DFT results

- monoclinic zirconia, complex formed by a N substitutional on O and a Hf substitutional on Zr (N(O)–Hf(Zr)), charge 0, spin 1/2, on the O site with 3 Zr at a mean 2.09 Å, about C1 symmetry, nucleus: Zr with 6 O at 2.07 to 2.28 Å and 1 N at 2.12 Å, 2.12 Å from the atom with the most spin: HSE06 (remark: this charge is never the stable one; the isotropic part is numerically unsure by about 3 MHz; the isotropic part lacks core polarization) a_iso(⁹¹Zr) 13.8 MHz